Calculated properties

| crystal | system | theory | remark | O 1s BE shift (reference: O attached to C in CO2 vapor) [eV] |
|---|---|---|---|---|
| amorphous InGaZnO4 with 6.9 OH per nm² | O atom (bonded to C; accepting an H bond from O) of intact adsorbed CO2, coverage 0.86 per nm² | HSE06 ΔSCF on r2SCAN+rVV10 geometries | not checked against measurements; one small patch, and a learned potential made the glass; the surface is metastable, as it has a lower form; at best metastable, as a reacted form is lower; a bond of the surface opens | -5.26 |